Simulation summary

Compound	Symmetry	Case	Functional	Remark	Result
Au₂Zn₂Al	-	(010) thin film, ~14 Å thick, indexed on the ordered crystal's axes, outermost Au replaced by Cu	HSE06	doubtful: the cells may differ in a second way, such as a distortion that only some of them made, so their differences needn't come from the stated change	DOS within ~0.2 eV of E_F 0.268 states/eV per atom
La₂Pd₄Sn₃Ge	C222, No. 21	tin-site zinc (ZnSn) (4-fold site), 1 in every 9 substituted	PBEsol	-	ΔE_sub 0.34 eV
Ti₂AlC	R3m, No. 160	(112̄0) surface, thickness t = 6.1 Å	HISS	-	work function φ 3.06 eV
Lu₃TaO₇	C222₁, No. 20	lutetium-site lead (PbLu) (7-fold site), 1 in every 12 substituted	PBEsol	-	cell spin magnetic moment 1 μB; largest on-site spin moment 0.197 μB
AuGa	-	(101̄0) thin film, ≈10 Å thick, Ga → Pb substitution at the outermost Ga sites	BEEF-vdW	doubtful	DOS within ~0.2 eV of E_F 0.387 states/eV per atom
Bi₃InSb₂Te₉	Cm, No. 8	-	r2SCAN+D3(BJ)+SOC	doubtful: it includes the strain energy of another functional's geometry	formation enthalpy -0.20 eV atom⁻¹
Ca2Pd2Bi	C2/c	-	PBEsol	-	bulk modulus B 65 GPa
TiPd₄Ni₃Ge₄	P4̄2m, No. 111	(001) surface, thickness t = 12.8 Å	PBEsol	-	nearest-neighbor distance averaged over all atoms 2.443 Å; slab thickness d between the centres of the outermost atoms 10.42 Å; separation of the closest pair of atoms 2.350 Å
VCl₂I	Cmcm, No. 63	-	r2SCAN	-	DOS within ~0.4 eV of E_F 0.403 states/eV per atom; spin polarization P close to the Fermi level 99.64 %; largest on-site spin moment 1.870 μB
CBiO3	R-3m	-	rVV10	-	theoretical energy band gap 1.57 eV
Au₆Ag₅Cu	Immm, No. 71	(001) surface, thickness t = 18.2 Å	HSE06	-	DOS within ~0.2 eV of E_F 0.259 states/eV per atom
ordered YIn₀.₂Al₀.₈	P4/mmm, No. 123	neutral yttrium vacancy defect (VY) (site 1 of 3), 40-atom host supercell	r2SCAN	-	mean outward relaxation of the nearest neighbours around the defect -0.428 Å; maximum atomic displacement in the host lattice 0.429 Å
Ca4AuAgN2	Pm	neutral Ca vacancy (site 1 of 4), 32-atom cell	r2SCAN	-	mean outward relaxation of the nearest neighbours around the defect 0.226 Å; maximum atomic displacement in the host lattice 0.396 Å
Au₂ZnAt₄	I4̄2m, No. 121	(101) surface, thickness t = 17.1 Å	HSE06	-	theoretical direct band gap 1.577 eV
RuIrNi₂Al₄	R3̄m, No. 166	-	r2SCAN	-	volume per atom 12.6 Å³/atom
Ca₂GaBi₄	I4/mmm, No. 139	neutral antisite bismuth on the calcium sublattice (BiCa), 28-atom host supercell	r2SCAN	-	mean outward relaxation of the nearest neighbours around the defect -0.011 Å; maximum atomic displacement in the host lattice 0.032 Å